Calculated properties

With r2SCAN shifted to the HSE06 gap, we obtain for Ta3Zn2Bi3O14 (R-3m) a refractive index for 589 nm light polarised normal to the c axis of 2.42 and a refractive index along the c axis at 589 nm of 2.51.

With r2SCAN+rVV10 shifted to the HSE06 gap, we obtain for C13H15NO3 (Cc) a refractive index n at 42° from [100] (λ = 589 nm) of 1.52, an index of refraction at 589 nm for light polarized 40° from the c-axis of 1.79 and a b-axis refractive index at 589 nm of 1.84.

Calculations on MnSb4Se7 (C2/m) with r2SCAN+rVV10 shifted to the HSE06 gap yield an index of refraction at 589 nm for light polarized 27° from the c-axis of 4.18, a b-axis refractive index at 589 nm of 4.92 and a refractive index n at 42° from [100] (λ = 589 nm) of 4.77.

With r2SCAN+rVV10 shifted to the HSE06 gap, we obtain for KCmTe2 (R-3m) a refractive index for 589 nm light polarised normal to the c axis of 3.12 and a refractive index along the c axis at 589 nm of 2.65.

With r2SCAN+rVV10 shifted to the HSE06 gap, we obtain for Hg2SBrCl (C2/m) an index of refraction at 589 nm for light polarized 24° from the c-axis of 2.19, a refractive index n at 45° from [100] (λ = 589 nm) of 2.45 and a b-axis refractive index at 589 nm of 2.50.

Calculations on TiBaPoO6 (P-31c) with r2SCAN shifted to the HSE06 gap yield a refractive index for 589 nm light polarised normal to the c axis of 2.24 and a refractive index along the c axis at 589 nm of 2.01.

Calculations on C14H18O4 (P21) with r2SCAN+rVV10 shifted to the HSE06 gap yield a b-axis refractive index at 589 nm of 1.65, an index of refraction at 589 nm for light polarized 46° from the c-axis of 1.66 and a refractive index n at 35° from [100] (λ = 589 nm) of 1.77.

Calculations on Ba2As6O11 (P1) with r2SCAN shifted to the HSE06 gap yield an index of refraction at 589 nm for light polarized 5° from the c-axis of 1.90, a refractive index n at 27° from [100] (λ = 589 nm) of 1.98 and a 589 nm refractive index along an indicatrix axis inclined at 25° to b of 2.00.